Calculated properties

Calculations on Bi2MnSnS6 (space group P21/c) with r²SCAN+rVV10 yield a calculated band gap Eg of 0.83 eV.

With r²SCAN+rVV10, we obtain for ZnGa2O2 (zinc gallium oxide) (space group Pnnm, No. 58) a calculated band gap Eg of 0.13 eV.

With HSE06, we obtain for Cs2PtF6 (space group P-3m1) a calculated band gap Eg of 4.96 eV.

Calculations on Cr(NH3)4O(OH)·2H2O (space group Cm, No. 8) with HSE06 yield a calculated band gap Eg of 3.23 eV.

Calculations on Ca3ZrSe4 (space group P3m1) with r²SCAN+rVV10 yield a calculated band gap Eg of 0.31 eV.

Experimentally, WO3 (phase not stated) has a band gap of 2.8 eV (indirect, approximate). Calculations on tetragonal tungstia (space group P4/ncc, No. 130) with HSE06 yield a calculated band gap Eg of 2.40 eV.

Calculations on antifluorite K2O (space group Fm-3m) with DD-RSH-CAM yield a calculated band gap Eg of 5.06 eV.

Calculations on Sr2N2S (space group P42/mmc, No. 131) with HSE06 yield a calculated band gap Eg of 1.97 eV.

Calculations on Ba4ZrN4 (barium zirconium nitride) (space group P-1, No. 2) with HSE06 yield a calculated band gap Eg of 1.84 eV.

With r2SCAN, we obtain for NaTaWN4 (sodium tantalum tungsten nitride) (space group Pna21, No. 33) a calculated band gap Eg of 2.63 eV.

With HSE06, we obtain for Ac2Mn3O9 (actinium manganese oxide) (space group I23, No. 197) a calculated band gap Eg of 3.13 eV.

With r2SCAN, we obtain for CuHg2Si2F13 (space group P-1, No. 2) (spin-unpolarized) a calculated band gap Eg of 0.00 eV.